Computed values

compound, system, theory, remark, result
a free-standing (110) film of 8 cation layers cut from monoclinic (P21/c) Hf0.5Zr0.5O2, "Hf and Zr in alternate planes, with 2 × (O replaced by 2 F) on each face per 38 Å² cell", one-shot HSE06 on r2SCAN+rVV10 orbitals and geometries, not checked against measurements; the k-mesh can miss a band edge, ionisation energy (face with the higher vacuum level) 10.55 eV; ionisation energy (face with the lower vacuum level) 10.48 eV; electron affinity (face with the higher vacuum level) 4.81 eV; electron affinity (face with the lower vacuum level) 4.75 eV; calculated band gap (counting any surface states) 5.73 eV
"substrate-free HfO2 film with a thickness of 2 cation layers, cut parallel to the (001) plane of the polar Pca21 crystal", "polar axis c, with 1 × (F⁻ added on the positive face and O replaced by F on the negative face) per 26 Å² cell, faces named by its polarization as cut", one-shot HSE06 on r2SCAN+rVV10 orbitals and geometries, "not checked against measurements; the film left that phase as it relaxed, and what it became depends on the search; the k-mesh can miss a band edge", ionisation energy (polarization's positive face) 9.70 eV; ionisation energy (polarization's negative face) 8.71 eV; electron affinity (polarization's positive face) 4.01 eV; electron affinity (polarization's negative face) 3.02 eV; calculated band gap (counting any surface states) 5.69 eV